compound	symmetry	case	method	remark	E_form [eV]
Ca4HfNb3N8	R-3m	neutral N vacancy (next to 3 Ca and 3 Nb), 32-atom cell, from the pure elements	PBEsol	-	3.2
Cd3Sn3WO12	R3	neutral O vacancy (site 1 of 4), 38-atom cell, from the pure elements	vdW-DF2	doubtful: it includes the strain energy of another functional's geometry	2.7
RhPd₃	Pm3̄m	neutral Rh-on-Pd antisite defect, Rh-rich environment, 32 atoms per supercell	PBEsol	-	0.2
Nb2Pd9Zn	P4/mmm	neutral Pd vacancy (site 2 of 4), 24-atom cell, from the pure elements	HSE06	doubtful: it includes the strain energy of another functional's geometry	2.6
Ni₆In₂BiSb	P6̄m2	neutral missing Ni atom (next to 2 In, 6 Ni and 3 Sb), 30-atom host supercell, chemical potentials taken from the elemental phases	r²SCAN	-	-0.2
Ta₃Pt	Pm3̄n	neutral missing Ta atom, Ta-rich environment, 32 atoms per supercell	optPBE-vdW	doubtful: it includes the strain energy of another functional's geometry	1.8
Ga₂Al₄N₅As	Cm	neutral missing N atom (site 3 of 5), 24-atom host supercell, chemical potentials taken from the elemental phases	PBEsol	-	2.2
Mo₂Se₃Te	Pm	neutral Se-on-Te antisite defect, 24-atom host supercell, chemical potentials taken from the elemental phases	r²SCAN	doubtful: it includes the strain energy of another functional's geometry	-0.4
Sn4PtS2Se8	P3m1	neutral Sn-on-S antisite (next to 3 Pt), 45-atom cell, from the pure elements	GAM	doubtful: it includes the strain energy of another functional's geometry	0.6
Ba₂LaRuO₆	P1̄	neutral La-on-Ba antisite defect, 30-atom host supercell, chemical potentials taken from the elemental phases	HSE06	not the ground state; doubtful: it includes the strain energy of another functional's geometry	-1.1
TiVO₃	R32	neutral Ti-on-vanadium antisite defect, 40-atom host supercell, chemical potentials taken from the elemental phases	HSE06	doubtful: it includes the strain energy of another functional's geometry	-0.2
Ti4CuAl	P4/mmm	neutral Cu-on-Ti antisite (next to 4 Al and 8 Ti), 24-atom cell, from the pure elements	PBEsol	-	0.6